Simulation summary

HISS predicts that a missing nitrogen atom with 2 added hydrogen atoms near the interface of Si3N4 with the polar faces of GaN (1.5 Å deep in a-Si3N4 on Ga-face GaN (0001), interface 1) (remark: one site in one model; the defect moves or rebonds away from this site; not checked against measurements) has an E_pass (vs. H2 molecules, EF at GaN midgap, exothermic if negative) of -1.27 eV.

DFT-r2SCAN gives an O vacancy with added H near the interface of SiO2 on relaxed Si0.5Ge0.5(001) (0.0 Å into the amorphous SiO2 from interface 1) (remark: one site in one model; not checked against measurements) an E_pass (vs. H2 molecules, EF at Si0.5Ge0.5 midgap, exothermic if negative) of 0.81 eV.

HISS gives the nitrogen vacancy with added hydrogen near the interface between Si3N4 and (001) silicon (at a depth of 0.3 Å in amorphous Si3N4 from interface 1) (remark: one site in one model; the defect moves or rebonds away from this site; the passivant doesn't stay bonded at the defect; includes a wider rearrangement of the stack; not checked against measurements) a passivation energy relative to H2 molecules (negative if exothermic) with the Fermi level at Si midgap of 0.41 eV.

HISS gives O vacancy with 2 added H atoms near the amorphous HfO2/amorphous Al2O3 interface (at a depth of 0.1 Å in amorphous Al2O3 from interface 1) (remark: one site in one model; the defect moves or rebonds away from this site; a lower structure may be missing; the passivant doesn't stay bonded at the defect; its depth differs with its charge; not checked against measurements) a DFT reaction energy of passivation against H2 molecules, EF at mid-gap in amorphous HfO2 (negative values exothermic) of -0.20 eV.

DFT-HSE06 predicts that V_GaH_2 near the interface of amorphous Al2O3 on amorphous InGaZnO4 (at a depth of 2.2 Å in amorphous InGaZnO4 from interface 1) (remark: one site in one model; includes a wider rearrangement of the stack; not checked against measurements) has a DFT reaction energy of passivation against H2 molecules, EF at mid-gap in amorphous InGaZnO4 (negative values exothermic) of -4.09 eV.

HISS predicts that an O vacancy with added 2 H near the interface of SiO2 on Si(001) (model 3) (at a depth of 0.4 Å in amorphous SiO2 from interface 1) (remark: one site in one model; not checked against measurements) has a passivation energy relative to H2 molecules (negative if exothermic) with the Fermi level at Si midgap of -0.61 eV.

DFT-r2SCAN predicts that N on O's site with added H near the interface of amorphous Al2O3 on amorphous InGa3Zn2O8 (0.2 Å into the amorphous InGa3Zn2O8 from interface 1) (remark: one site in one model; a nearby site is lower; a lower state of another sort isn't counted; includes a wider rearrangement of the stack; the passivant doesn't stay bonded at the defect; an unsure charge correction; not checked against measurements) has a DFT reaction energy of passivation against H2 molecules, EF at mid-gap in amorphous InGa3Zn2O8 (negative values exothermic) of -1.51 eV.

DFT-HSE06 gives a •N≡Si2Al dangling bond with an added H, near the interface of Si3N4 on polar-face Al0.25Ga0.75N (1.1 Å inside a-Si3N4, from interface 1, the metal face (0001) of Al0.25Ga0.75N against Si3N4) (remark: one site in one model; a lower structure may be missing; not checked against measurements) an E_pass (vs. H2 molecules, EF at Al0.25Ga0.75N midgap, exothermic if negative) of -1.48 eV.

DFT-HSE06 gives a vacancy on an As site with H incorporated, near the interface of Al2O3 on GaAs(001) with As termination (in the GaAs, 0.7 Å away from interface 1 with Al2O3, top (001) face, arsenic termination) (remark: one site in one model; includes a wider rearrangement of the stack; the defect moves or rebonds away from this site; its depth differs with its charge; not checked against measurements) an E_pass (vs. H2 molecules, EF at GaAs midgap, exothermic if negative) of -0.77 eV.

DFT-HSE06 gives N on C's site with added H near the interface of nitrided SiO2 on the polar faces of 4H-SiC (6.4 Å from interface 1 into the 4H-SiC, Si-face (0001) 4H-SiC in contact with nitrided SiO2) (remark: one site in one model; not checked against measurements) a passivation reaction energy referenced to H2 molecules, with the Fermi level at midgap of 4H-SiC (negative = exothermic) of 1.78 eV.

HISS predicts that S_Si–H near the interface of HfO2/SiO2 on Si0.75Ge0.25(001) biaxially strained to Si (2.5 Å deep in Si0.75Ge0.25, from interface 1 at its top (001) face bordering SiO2) (remark: one site in one model; includes a wider rearrangement of the stack; not checked against measurements) has an E_pass (vs. H2 molecules, EF at Si0.75Ge0.25 midgap, exothermic if negative) of -0.62 eV.

HISS predicts that an S vacancy decorated with 2 H atoms in the interfacial region of amorphous Al2O3 on monolayer MoS2 (within 1L MoS2, 1.5 Å away from interface no. 1) (remark: one site in one model; not checked against measurements) has a passivation reaction energy (negative = exothermic) with H2 molecules as the reservoir, EF at mid-gap of monolayer MoS2 of -2.10 eV.